Calculated properties

hexagonal Zr2Mo3N5 (P-6m2)
functional: DFT-PBEsol
lowest optical phonon at the zone centre (negative if imaginary): 85.54 cm⁻¹
resistivity from phonons at 300 K (in the basal plane): 31.32 μΩ cm
resistivity from phonons at 300 K (along c): 151.5 μΩ cm
electron-phonon coupling constant λ: 0.453
electrons' mean free path at 300 K: 4.375 nm

tetragonal Cs2ThBr5I (I4mm), ε_[100] = +1.6%, uniaxial
functional: PBE0
remark: without LO-TO splitting
top optical phonon: 186 cm⁻¹

HfTi2O6 (Cm)
functional: DFT-PBEsol
theoretical band gap: 2.42 eV

tetragonal BaPbCl4 (P4/mmm)
functional: DFT-PBEsol
lowest optical phonon at the zone centre (negative if imaginary): 33.55 cm⁻¹
mean electronic relative permittivity: 3.842
long-wavelength refractive index (mean over directions): 1.960
birefringence (extraordinary less ordinary index): -0.039

rhombohedral La2CoGe (R3m), constrained to the La2CoSi lattice
functional: PET-OMat-S (machine-learned potential)
remark: without LO-TO splitting
top optical phonon: 269 cm⁻¹

NaICl2 (R-3m)
functional: HSE03
lowest optical phonon at the zone centre (negative if imaginary): -75.48 cm⁻¹

hexagonal V2PdN (P63/mmc)
functional: PET-MAD-S 1.6 (machine-learned potential)
lowest optical phonon at the zone centre (negative if imaginary): 60.58 cm⁻¹

cubic germanium telluride
functional: DFT (LDA)
highest zone-centre vibration of the computed cell: 91.04 cm⁻¹